Computed values

monoclinic hafnium oxide, Ni dopant on a Hf site, charge -1, spin 1/2, about C1 symmetry, nucleus: Ni with 6 O at 1.86 to 2.22 Å, part of the defect and with the most spin / PBEsol on HSE06 geometries (remark: not checked against measurements; the ground state is unsure) / quadrupole coupling eQVzz/h of ⁶¹Ni -37.2 MHz
cubic indium oxide, Ni dopant on an In site, charge 0, spin 1/2, on the In site with 6 O at a mean 2.18 Å, about Ci symmetry, nucleus: Ni with 6 O at 1.96 to 2.18 Å, part of the defect and with the most spin / hybrid DFT (HSE06) (remark: not checked against measurements) / quadrupole coupling eQVzz/h of ⁶¹Ni -33.9 MHz / field-gradient asymmetry η 0.03